Calculated properties

compound & space group & system & theory & remark & result & observed \\
\hline
MnPt3 & P4/mmm, no. 123 & - & v2-sregTM & - & magnetization M 0.00 μB per atom & MnPt3 (Cu3Au type, Pm-3m): saturation moment per atom = 1.01 μB (0 K, ordered state) \\
BaSrZr2O6 & Pmma, no. 51 & Pmma order with 33% unlike pairs & LAK & doubtful: it includes the strain energy of another functional's geometry & configurational energy (Imm2 ordering taken as zero) -1.511 meV/atom & - \\
LaCN2Cl & P2_1/m, no. 11 & -3.6% biaxial strain in the (001) plane, other dimensions held & PBEsol & - & calculated minimum direct band gap 3.734 eV & - \\
Bi2SbS & R-3m, no. 166 & - & SCAN & doubtful & electronic DOS in a window of about ±0.2 eV centered on the Fermi energy 0.580 states/eV per atom; ⟨vF⟩ 9.188 10⁵ m/s & - \\
Ag2CdGeS4 & Pmn21 & - & PBE0 & - & photon energy at which the absorption coefficient reaches 10 μm⁻¹ 3.805 eV; optical reflectivity at a wavelength of 589 nm 17.39 %; 589 nm refractive index 2.430; k at 589 nm 0.000; 193 nm refractive index 2.493; k at 193 nm 1.245 & - \\
IrCuNi2Al4 & R-3m, no. 166 & - & PBEsol & without LO-TO splitting & ω_max(Γ) 346 cm-1 & - \\
YTiPt2 & P4/mmm, no. 123 & - & PET-OMAD-S (machine-learned potential) & - & minimum optical phonon frequency ω_min at the Γ point (imaginary modes negative) 72.41 cm-1 & - \\
Ir3Co4 & Immm, no. 71 & - & PBEsol+SOC & - & magnetization M 0.57 μB per atom & - \\